Calculated properties

Within DFT (r2SCAN), NZnZr6 [P-1] is found to have a mass per unit volume of 6.59 g/cm3, a formation energy ΔE_cp relative to the most competing phases of 113 meV atom⁻¹, an atomization energy per atom of 5.57 eV atom⁻¹ and a DOS at the Fermi level of 0.78 per eV per atom.
Ir2O6Ra [P-31m] was studied in DFT (r2SCAN), where its mass per unit volume equals 8.33 g/cm3, its formation energy ΔE_cp relative to the most competing phases equals 0 meV atom⁻¹ and its atomization energy per atom equals 5.02 eV atom⁻¹.
DyRhZn [Pnma] was studied in DFT (r2SCAN), where its mass per unit volume equals 9.89 g/cm3, its formation energy ΔE_cp relative to the most competing phases equals -23 meV atom⁻¹ and its DOS at the Fermi level equals 0.44 per eV per atom.
Within DFT (r2SCAN), Mo2Ta5 [I4/mmm] is found to have a mass per unit volume of 15.08 g/cm3, a formation energy ΔE_cp relative to the most competing phases of 15 meV atom⁻¹, an atomization energy per atom of 7.42 eV atom⁻¹ and a DOS at the Fermi level of 1.05 per eV per atom.
Hg3S2Se [Cc] was studied in r2SCAN+rVV10, where its mass per unit volume equals 7.73 g/cm3, its formation energy ΔE_cp relative to the most competing phases equals 38 meV atom⁻¹, its atomization energy per atom equals 2.05 eV atom⁻¹ and its DOS at the Fermi level equals 0.01 per eV per atom.
Within DFT (r2SCAN), Mg15Zn [P-6m2] is found to have a mass per unit volume of 2.04 g/cm3, a formation energy ΔE_cp relative to the most competing phases of 19 meV atom⁻¹, an atomization energy per atom of 1.69 eV atom⁻¹ and a DOS at the Fermi level of 0.34 per eV per atom.
Within r2SCAN+rVV10, AlSb8Te7U8 [I4mm] is found to have a mass per unit volume of 9.08 g/cm3, a formation energy ΔE_cp relative to the most competing phases of 98 meV atom⁻¹, an atomization energy per atom of 4.59 eV atom⁻¹ and a DOS at the Fermi level of 0.53 per eV per atom.
BaBiSn2 [Cm] was studied in DFT (r2SCAN), where its mass per unit volume equals 7.26 g/cm3, its formation energy ΔE_cp relative to the most competing phases equals 60 meV atom⁻¹, its atomization energy per atom equals 3.21 eV atom⁻¹ and its DOS at the Fermi level equals 0.46 per eV per atom.